We ran GGA-PBEsol on the (110) surface of Mn2CoAu in P4/mmm (8.4 Å film) (remark: not the ground state) and found that its density of states within about 0.2 eV of the Fermi energy is 0.612 states/eV per atom and its spin polarization around the Fermi energy is -31.50 %. When a (10-10)-oriented ordered W0.5Mo0.5N surface in P-3m1, no. 164 (slab thickness = 9.8 Å) is calculated with PBE+rVV10L, the density of states within about 0.2 eV of the Fermi energy is 0.454 states/eV per atom. When a (11-20)-oriented WC-type niobium mononitride surface (slab thickness = 4.4 Å) is calculated with PW91, the density of states within about 0.2 eV of the Fermi energy is 0.909 states/eV per atom. We ran GGA-PBE on the (100) surface of LaPd2As2 in I4/mmm (6.5 Å film) and found that its density of states within about 0.2 eV of the Fermi energy is 0.508 states/eV per atom.